Computed values

With rev-vdW-DF2, we obtain for Ru(C6H6)(tmm) adsorbed on Ru(0001) precovered with 3.1 tmm per nm² (1.59 nm² cell, tmm: trimethylenemethane) (remark: this method missed its lab check on clean surfaces; it binds differently on the clean surface) an adsorption energy difference from the bare surface (positive if weaker) of 1.20 eV.
With RPBE//rev-vdW-DF2, we obtain for Zn(C2H5)2 on Mo(110) with 3.6 preadsorbed N(CH3)2 per nm² (supercell area of 1.12 nm²) (remark: the same calculation in rev-vdW-DF2 missed its lab check on clean surfaces; the layer rearranges into a higher form than its reference, and a lower one may exist; an adsorbed state may be short-lived; it may split as it lands) an adsorption energy difference from the bare surface (positive if weaker) of 2.04 eV.
Calculations on BH3 adsorbed on the Ir(111) surface precovered with 21.3 × 10^14 B atoms/cm² (supercell area of 1.03 nm²) with optB88-vdW//rev-vdW-DF2 (remark: the same calculation in rev-vdW-DF2 missed its lab check on clean surfaces; the surface itself rearranges; the layer rearranges into a higher form than its reference, and a lower one may exist; the search may have missed a lower arrangement of the layer) yield an adsorption energy difference from the bare surface (positive if weaker) of 0.39 eV.